DFT results

formula & symmetry & method & result & lab value \\
\hline
AgCaI$_{3}$ & P$\bar{3}$m1 & r²SCAN with spin-orbit coupling & r2SCAN spin splitting at the valence band maximum 0.000 meV; r2SCAN Rashba coefficient α$_{R}$ at the valence band maximum 0.00 eV Å; r2SCAN spin splitting at the conduction band minimum 0.000 meV; Rashba parameter at the conduction band minimum (r2SCAN) 0.00 eV Å; valley splitting at the valence band maximum (r2SCAN) 0.000 meV & - \\
Na$_{2}$O$_{4}$SiZn & I$\bar{4}$2m & r²SCAN & formation enthalpy -2.26 eV per atom & - \\
K$_{2}$O$_{2}$ & Cmce & PBEsol & PBEsol (∂P/∂T)_V at 300 K 3.02 MPa/K & - \\
CuKTe & I4/mmm & PBE & calculated density 3.00 g cm⁻³; energy relative to competing phases 116 meV per atom; energy of cohesion 2.75 eV per atom & - \\
InNi$_{2}$Th$_{2}$ & P4/mbm & r²SCAN & calculated VBM–CBM gap 0.00 eV & - \\
spinel Ni$_{3}$S$_{4}$ & - & r²SCAN & calculated density 4.84 g cm⁻³; energy relative to competing phases -23 meV per atom; energy of cohesion 4.17 eV per atom; Fermi-level density of states 0.41 per eV per atom & density = 4.732 g/cm³ (spinel, from unit cell) \\
Mn$_{5}$NiPdRh & P4/mmm & r²SCAN & formation enthalpy -0.32 eV per atom & - \\
ORb$_{2}$ & I4$_{1}$/amd & r²SCAN+rVV10 & formation enthalpy -1.01 eV per atom & ORb2 (Fm-3m): formation enthalpy = -339 kJ/mol (298 K) \\